Computed values

| crystal | space group | case | method | result |
|---|---|---|---|---|
| K2Mg(CO3)2 | R-3m | temperature: 300 | Boltzmann equation in PET-MAD (on a structure that the potential relaxed and DFT didn't) | free path beyond which half of the heat is carried at 300 K by the Boltzmann equation in a learned potential 5.2 nm |
| ZrKS2 | R-3m | - | r²SCAN+rVV10 | least plasma energy over polarisations 1.11 eV; share of sunlight that a flat surface absorbs 62 %; plasmonic quality −ε1/ε2 at 633 nm 0.00; reflectance at 633 nm 8 % |